Calculated properties

Formula	Symmetry	Theory	Energy of formation [eV per atom]
HoCo12B6	R-3m	DFT (r2SCAN)	-0.25